{"formula": "Hf₂Sc₇", "sg": "P3̄1m", "xc": "PET-OMAD-S (machine-learned potential)", "second-order elastic constant C44 [GPa]": 23.26, "ν (Hill average)": 0.298}
{"formula": "InPd₆Sb", "sg": "P6̄m2", "xc": "MACE-MPA-0 (machine-learned potential)", "second-order elastic constant C44 [GPa]": 25.68, "ν (Hill average)": 0.381, "longitudinal wave velocity of the polycrystalline aggregate [km/s]": 4.087, "aggregate shear-wave velocity V_S [km/s]": 1.794, "Debye temperature from elastic wave velocities [K]": 236.5}
{"formula": "CuCoTi₆", "sg": "I4/mmm", "xc": "PET-OMat-S (machine-learned potential)", "second-order elastic constant C44 [GPa]": 73.51, "ν (Hill average)": 0.325, "longitudinal wave velocity of the polycrystalline aggregate [km/s]": 5.732, "aggregate shear-wave velocity V_S [km/s]": 2.916, "Debye temperature from elastic wave velocities [K]": 390.9}
{"formula": "GeSbSe₃", "sg": "R3̄", "xc": "PET-OMat-S+D3(BJ) (machine-learned potential)", "second-order elastic constant C44 [GPa]": 12.10, "max. Γ phonon freq. (computed cell) [cm-1]": 305.6, "ν (Hill average)": 0.278}
{"formula": "MnSrF₆", "sg": "R3̄m", "xc": "PET-OMat-S (machine-learned potential)", "second-order elastic constant C44 [GPa]": 22.60, "ν (Hill average)": 0.372, "longitudinal wave velocity of the polycrystalline aggregate [km/s]": 4.279, "aggregate shear-wave velocity V_S [km/s]": 1.934, "Debye temperature from elastic wave velocities [K]": 275.3}
{"formula": "Ni₄Co₅Ir", "sg": "P3m1", "xc": "PET-OMat-S (machine-learned potential)", "second-order elastic constant C44 [GPa]": 74.59, "ν (Hill average)": 0.291}
{"formula": "NiCu2Al", "sg": "I-4m2", "xc": "EAM (force field)", "second-order elastic constant C44 [GPa]": 47.26, "ν (Hill average)": 0.367, "longitudinal wave velocity of the polycrystalline aggregate [km/s]": 3.917, "aggregate shear-wave velocity V_S [km/s]": 1.793, "Debye temperature from elastic wave velocities [K]": 256.2}
{"formula": "NiPdCoFe", "sg": "P4mm", "xc": "EAM (force field)", "second-order elastic constant C44 [GPa]": 100.4, "ν (Hill average)": 0.352, "longitudinal wave velocity of the polycrystalline aggregate [km/s]": 5.005, "aggregate shear-wave velocity V_S [km/s]": 2.393, "Debye temperature from elastic wave velocities [K]": 348.0}
{"formula": "LaZnPS", "sg": "R-3m", "xc": "MACE-MPA-0 (machine-learned potential)", "second-order elastic constant C44 [GPa]": 31.28, "ν (Hill average)": 0.343, "longitudinal wave velocity of the polycrystalline aggregate [km/s]": 4.481, "aggregate shear-wave velocity V_S [km/s]": 2.192, "Debye temperature from elastic wave velocities [K]": 256.5}
{"formula": "ordered Mg₀.₇₅Zn₀.₂₅Se", "sg": "P4̄3m", "xc": "PBEsol", "second-order elastic constant C44 [GPa]": 24.59, "ν (Hill average)": 0.349}
{"formula": "GaInAsSb", "sg": "P3m1", "xc": "SevenNet-l3i5 (machine-learned potential)", "second-order elastic constant C44 [GPa]": 17.65, "ν (Hill average)": 0.300, "longitudinal wave velocity of the polycrystalline aggregate [km/s]": 3.571, "aggregate shear-wave velocity V_S [km/s]": 1.908, "Debye temperature from elastic wave velocities [K]": 205.0}
{"formula": "Cu₁₂NbTi₂", "sg": "I4/m", "xc": "PET-OMat-S (machine-learned potential)", "second-order elastic constant C44 [GPa]": 56.47, "max. Γ phonon freq. (computed cell) [cm-1]": 262.9, "E_mix (ref. NbCu₄ and TiCu₄, both I4/m) [meV per atom]": 1.658, "ν (Hill average)": 0.373, "longitudinal wave velocity of the polycrystalline aggregate [km/s]": 4.820, "aggregate shear-wave velocity V_S [km/s]": 2.172}
{"formula": "HgCd₃S₂Te₂", "sg": "P3m1", "xc": "PBEsol", "second-order elastic constant C44 [GPa]": 11.60, "ν (Hill average)": 0.367, "longitudinal wave velocity of the polycrystalline aggregate [km/s]": 3.321, "aggregate shear-wave velocity V_S [km/s]": 1.523, "Debye temperature from elastic wave velocities [K]": 165.7}
{"formula": "CuRh₃", "sg": "I4/mmm", "xc": "PET-OMat-S (machine-learned potential)", "second-order elastic constant C44 [GPa]": 119.9, "ν (Hill average)": 0.323, "longitudinal wave velocity of the polycrystalline aggregate [km/s]": 5.433, "aggregate shear-wave velocity V_S [km/s]": 2.776, "Debye temperature from elastic wave velocities [K]": 387.8}
{"formula": "SrIrZn2", "sg": "P63/mmc", "xc": "SevenNet-l3i5 (machine-learned potential)", "second-order elastic constant C44 [GPa]": 10.35, "ν (Hill average)": 0.394, "longitudinal wave velocity of the polycrystalline aggregate [km/s]": 3.393, "aggregate shear-wave velocity V_S [km/s]": 1.418, "Debye temperature from elastic wave velocities [K]": 171.0}
{"formula": "SnTiZr", "sg": "P6̄2m", "xc": "MACE-MPA-0 (machine-learned potential)", "second-order elastic constant C44 [GPa]": 73.77, "ν (Hill average)": 0.313, "longitudinal wave velocity of the polycrystalline aggregate [km/s]": 5.017, "aggregate shear-wave velocity V_S [km/s]": 2.617, "Debye temperature from elastic wave velocities [K]": 316.8}